Simulation summary

- La3N2Br3 (Cmcm): r2SCAN+rVV10 shifted to the HSE06 gap real part of the refractive index for E ∥ a at 589 nm 2.37, refractive index along the b axis at 589 nm 2.33, nc(589 nm) 2.49
- ordered KBiSe0.5S1.5 (P1): r2SCAN shifted to the HSE06 gap + SOC n (λ = 589 nm, E at 18° to b) 2.71, refractive index at 589 nm for light polarized at 41° to a 3.31, n(589 nm) at 15° from c 3.66
- RbKCl2F8 (I-4): r2SCAN shifted to the HSE06 gap refractive index for 589 nm light polarised normal to the c axis 1.80, nc(589 nm) 1.37
- Ca2GaRuO6 (P21/c): r2SCAN shifted to the HSE06 gap refractive index at 589 nm for light polarized at 55° to a 2.50, n(589 nm) at 27° from c 2.53, n (λ = 589 nm, E at 25° to b) 2.59
- KYCrCl6 (C2/c): r2SCAN+U+rVV10 shifted to the HSE06 gap n(589 nm) at 35° from c 1.65, refractive index at 589 nm for light polarized at 38° to a 1.69, refractive index along the b axis at 589 nm 1.69
- C12H14AgF6N6Sb (C2/c): r2SCAN+rVV10 shifted to the HSE06 gap refractive index at 589 nm for light polarized at 26° to a 1.65, refractive index along the b axis at 589 nm 1.85, n(589 nm) at 43° from c 1.95
- LaPrNd2O4Se3 (Amm2): r2SCAN shifted to the HSE06 gap real part of the refractive index for E ∥ a at 589 nm 4.48, refractive index along the b axis at 589 nm 2.40, nc(589 nm) 2.31
- C7H7CoNO6 (C2/c): r2SCAN+rVV10 shifted to the HSE06 gap refractive index along c* at a wavelength of 589 nm 1.51, refractive index along the b axis at 589 nm 1.86, real part of the refractive index for E ∥ a at 589 nm 1.88